Simulation summary

- AuPb₄ (Ccce), relaxed from Aea2: SevenNet-l3i5 (machine-learned potential) structural energy difference relative to the Ccce form 0.000 meV atom⁻¹